Computed values

Formula	Symmetry	Case	Functional	Remark	Result
Ca5Bi3F	I4/mcm	O on F's site	DD-RSH-CAM	-	trap level Et − Ev (0/−) 0.00 eV; trap depth Ec − Et (0/−) 0.42 eV
Ba₂BiSbO₆	C2/m	substitutional Sn impurity at the Bi site	HSE06	-	trap level Et − Ev (+/−) 2.13 eV; trap depth Ec − Et (+/−) 0.68 eV
LiTaO₂	P6₃/mmc	substitutional Cl impurity at the O site	DD-RSH-CAM	further charges may be stable	trap level Et − Ev (+/0) 2.18 eV; trap depth Ec − Et (+/0) 0.77 eV; trap level Et − Ev (0/−) 2.31 eV; trap depth Ec − Et (0/−) 0.64 eV
AgCuGa₂Te₂Se₂	C2	substitutional Sr impurity at the Ag site	DD-RSH-CAM	-	trap level Et − Ev (+/0) 1.53 eV; trap depth Ec − Et (+/0) 0.00 eV
Na2CuH3	Cmce	Mg on Cu's site	r²SCAN with HSE06 band edges	-	trap level Et − Ev (+/0) 2.65 eV; trap depth Ec − Et (+/0) 1.00 eV; trap level Et − Ev (0/−) 2.66 eV; trap depth Ec − Et (0/−) 0.98 eV
Ba6SrZr(BO3)6	R-3	K on Ba's site	r²SCAN with HSE06 band edges	further charges may be stable	trap level Et − Ev (0/−) 1.43 eV; trap depth Ec − Et (0/−) 4.44 eV
Ti₃Sn₇O₂₀	Cmmm	substitutional F impurity at the O site, Wyckoff position 8o (0.2, 0, 0.3)	HSE06	further charges may be stable	trap level Et − Ev (+/0) 3.24 eV; trap depth Ec − Et (+/0) 0.46 eV
chalcopyrite CuGaS₂	-	vacancy on the S sublattice	HSE06	-	trap level Et − Ev (0/−) 1.78 eV; trap depth Ec − Et (0/−) 0.37 eV; trap level Et − Ev (−/2−) 1.91 eV; trap depth Ec − Et (−/2−) 0.24 eV
monoclinic ZrO₂	-	substitutional Y impurity at the Zr site complexed with a substitutional Ta impurity at the Zr site	r2SCAN	-	trap level Et − Ev (0/−) 4.04 eV
A-type Dy₂O₃	-	substitutional C impurity at the O site, position 1a, x/a = 0, y/b = 0, z/c = 0	r²SCAN with HSE06 band edges	further charges may be stable; 4f levels left out	trap level Et − Ev (−/2−) 3.60 eV; trap depth Ec − Et (−/2−) 2.15 eV
Cd₂SeS	P4̄m2	antisite S on the Cd sublattice	r²SCAN+rVV10 with HSE06 band edges	-	trap level Et − Ev (−/2−) 1.61 eV; trap depth Ec − Et (−/2−) 0.15 eV
α-quartz SiO₂	P3₂21	interstitial K complexed with a substitutional C impurity at the O site	HSE06	C_O–K_i(+3) may not be converged; C_O–K_i(+2) may not be converged; the host may rearrange around C_O–K_i(+3)	trap level Et − Ev (3+/2+) 0.92 eV; trap depth Ec − Et (3+/2+) 6.86 eV
K₂Mg₂AsP	P4mm	substitutional Pr impurity at the K site, 1b site (0.5, 0.5, 0.28)	HSE06	4f levels left out	trap level Et − Ev (2+/+) 1.44 eV; trap depth Ec − Et (2+/+) 0.83 eV; trap level Et − Ev (+/0) 2.03 eV; trap depth Ec − Et (+/0) 0.24 eV
PbTi₃O₇	P2₁/m	substitutional Tl impurity at the Pb site	DD-RSH-CAM	-	trap level Et − Ev (+/−) 1.68 eV; trap depth Ec − Et (+/−) 2.33 eV
Te	R3̄	substitutional Sb dopant	DD-RSH-CAM	-	trap level Et − Ev (0/−) 0.00 eV; trap depth Ec − Et (0/−) 0.70 eV
ferroelectric orthorhombic HfO₂	-	interstitial As	HSE06	-	trap level Et − Ev (−/3−) 3.99 eV; trap depth Ec − Et (−/3−) 2.09 eV
TaI₂Cl₂	Immm	vacancy on the Cl sublattice	r²SCAN+rVV10 with HSE06 band edges	-	trap level Et − Ev (+/0) 1.37 eV; trap depth Ec − Et (+/0) 0.63 eV
MgHgS₂	P3m1	interstitial H	DD-RSH-CAM	further charges may be stable	trap level Et − Ev (+/−) 2.26 eV; trap depth Ec − Et (+/−) 0.04 eV
In₆TeO₁₂	R3̄	substitutional Cl impurity at the O site, Wyckoff position 18f (0.02, 0.22, 0.4)	r²SCAN with HSE06 band edges	-	trap level Et − Ev (+/0) 2.86 eV; trap depth Ec − Et (+/0) 0.01 eV
HfZrO₄	Pc	substitutional Si impurity at the Hf site complexed with a substitutional La impurity at the Hf site, alloy with ordered site occupancy	r2SCAN	La_Hf–Si_Hf(-1) can rearrange into a lower defect; some electrons of La_Hf–Si_Hf(-3) may be the host's own	trap level Et − Ev (−/3−) 4.52 eV
K₃NaTh₂O₆	C2/c	vacancy on the O sublattice, Wyckoff position 8f (0.15, 0.27, 0.65)	DD-RSH-CAM	further charges may be stable	trap level Et − Ev (2+/+) 3.67 eV; trap depth Ec − Et (2+/+) 3.39 eV; trap level Et − Ev (+/0) 5.28 eV; trap depth Ec − Et (+/0) 1.78 eV
M-LiTa₃O₈	-	antisite Ta on the Li sublattice	HSE06	-	trap level Et − Ev (4+/3+) 4.09 eV; trap depth Ec − Et (4+/3+) 0.85 eV; trap level Et − Ev (3+/2+) 4.21 eV; trap depth Ec − Et (3+/2+) 0.73 eV
Ga₅P₃Se₃	Pmm2	substitutional Mn impurity at the Ga site, Wyckoff site 2g, x = 0, y = 0.34, z = 0.01	r²SCAN with HSE06 band edges	-	trap level Et − Ev (0/−) 0.52 eV; trap depth Ec − Et (0/−) 1.08 eV
GaAl₂As₃	Cc	vacancy on the As sublattice, position 4a, x/a = 0.37, y/b = 0.42, z/c = 0.12	HSE06	-	trap level Et − Ev (−/2−) 1.84 eV; trap depth Ec − Et (−/2−) 0.24 eV; trap level Et − Ev (2−/3−) 1.97 eV; trap depth Ec − Et (2−/3−) 0.11 eV
LiAlGe	F-43m	Ge vacancy	r²SCAN with HSE06 band edges	further charges may be stable	trap level Et − Ev (+/0) 0.21 eV; trap depth Ec − Et (+/0) 0.20 eV
Ti₂Ir₂BiAs	Pm	substitutional Se impurity at the As site, 1b site (0.62, 0.5, 0.39)	HSE06	further charges may be stable	trap level Et − Ev (+/0) 1.15 eV; trap depth Ec − Et (+/0) 0.10 eV
Li₂Ba₂SbAs	P6̄m2	vacancy on the Li sublattice, position 1a, x/a = 0, y/b = 0, z/c = 0	HSE06	further charges may be stable	trap level Et − Ev (0/−) 0.01 eV; trap depth Ec − Et (0/−) 1.33 eV
BaSiO₃	P2₁2₁2₁	vacancy on the O sublattice, position 4a, x/a = 0.24, y/b = 0.08, z/c = 0.9	DD-RSH-CAM	further charges may be stable	trap level Et − Ev (2+/0) 5.44 eV; trap depth Ec − Et (2+/0) 3.17 eV; trap level Et − Ev (0/−) 7.84 eV; trap depth Ec − Et (0/−) 0.77 eV; trap level Et − Ev (−/2−) 8.50 eV; trap depth Ec − Et (−/2−) 0.12 eV
HfS2	Fd-3m	Al on Hf's site	DD-RSH-CAM	-	trap level Et − Ev (+/−) 0.63 eV; trap depth Ec − Et (+/−) 1.04 eV
RbTmP4O12	P21/c	O vacancy, site 4e at 0.16 0.71 0.1	DD-RSH-CAM	4f levels left out	trap level Et − Ev (2+/+) 3.55 eV; trap depth Ec − Et (2+/+) 6.75 eV; trap level Et − Ev (+/0) 3.93 eV; trap depth Ec − Et (+/0) 6.37 eV; trap level Et − Ev (0/−) 8.48 eV; trap depth Ec − Et (0/−) 1.81 eV
Y₃TaO₇	C222₁	antisite Ta on the Y sublattice, Wyckoff 8c, x = 0.23, y = 0.27, z = 0.26	HSE06	further charges may be stable	trap level Et − Ev (3−/4−) 4.41 eV; trap depth Ec − Et (3−/4−) 0.73 eV
Ca₃BN₃	P4/mmm	substitutional Li impurity at the Ca site, Wyck. 2h, x/a = 0.5, y/b = 0.5, z/c = 0.28	r²SCAN with HSE06 band edges	further charges may be stable	trap level Et − Ev (0/−) 0.28 eV; trap depth Ec − Et (0/−) 1.04 eV